[detailed balance with unit sticking on optB88-vdW//rev-vdW-DF2] AlHCl2 adsorbed on Mo(110) (remark: the same calculation in rev-vdW-DF2 missed its lab check on binding energies; some starts fell apart, so it may be short-lived): log10 of the desorption rate constant in s⁻¹ (200 °C) = -9.7, log10 of the desorption rate constant in s⁻¹ (300 °C) = -5.1, log10 of the desorption rate constant in s⁻¹ (400 °C) = -2.0